Calculated properties

According to DD-RSH-CAM, a palladium-for-aluminum substitution in AlGa7As8 (space group #216) (atomically ordered alloy) (remark: a lower state may be missing) has a lowest charge state that is stable of -2 e.

At the r²SCAN with HSE06 band edges level, Cr on In's site in InAl3As4 (space group P-43m) (an ordered alloy) (remark: a charge may not be stable; this method missed its lab check) shows a lowest charge state that is stable of -2 e.

According to HSE06 hybrid DFT, a silver-for-yttrium substitution in YAG (Al5Y3O12) (remark: a further charge may be stable) has a lowest charge state that is stable of -2 e.

According to DD-RSH-CAM, interstitial Si in MgZn7Se8 (space group F-43m) (an ordered alloy) (remark: a lower state may be missing; a charge may not be stable; a further charge may be stable; this method missed its lab check) has a lowest charge state that is stable of -2 e.

At the HSE06 hybrid DFT level, a phosphorus-for-magnesium substitution in CdMg3Te4 (space group #215) (atomically ordered alloy) (remark: a charge may not be stable) shows a lowest charge state that is stable of -2 e.

According to HSE06 hybrid DFT, a tungsten-for-lead substitution in clausthalite (PbSe) (remark: a further charge may be stable; this method missed its lab check) has a lowest charge state that is stable of 0.00 e.

According to DD-RSH-CAM, vanadium (V, which isn't a vacancy) on Si's site in Si2CN4 (space group Aea2) (remark: the carriers may be the host's own; a charge may not be stable; this method missed its lab check) has a lowest charge state that is stable of -2 e.

At the HSE06 hybrid DFT level, a cerium-for-zirconium substitution in ZrHfO4 (space group #65) (remark: a further charge may be stable; not checked against measurements) shows a lowest charge state that is stable of -1 e.

At the DD-RSH-CAM level, a tantalum-for-aluminum substitution in Al3InP4 (space group #215) (atomically ordered alloy) (remark: a charge may not be stable) shows a lowest charge state that is stable of -1 e.

According to HSE06 hybrid DFT, a chromium-for-aluminum substitution in Al7BN8 (space group #8) (chemically ordered alloy, 4b site, 4 N neighbors, mean bond length 1.90 Å) (remark: this method missed its lab check) has a lowest charge state that is stable of -2 e.

At the DD-RSH-CAM level, an iridium-for-gallium substitution in corundum-type Ga2O3 shows a lowest charge state that is stable of 0.00 e.